Computed values

Task: estimate the r²SCAN result for Ba<sub>3</sub>SnO<sub>5</sub> (P-43m) (remark: doubtful: the cell is unstable against strain in DFT).
Answer: incompressibility 71 GPa